DFT results

Task: estimate the a photodiode's simulation (drift-diffusion, with HSE06's gap and AMSET on r2SCAN's bands) result for Zn2AlO2N (Pca2_1, orthorhombic) (wavelength: 405, thickness: 400, diameter: 20, bias: 0.8, gap: HSE06, bands: semilocal).
Answer: quantum efficiency η at λ = 405 nm 0.00 % and bandwidth-efficiency product 0.00 GHz